- HfRu(110)/Ba2ZrO4(001) stack: r²SCAN+rVV10 with HSE06 band edges (remark: this method failed a lab check: a barrier's change between two metals on one substrate) electron barrier height 0.488 eV, hole barrier height 4.12 eV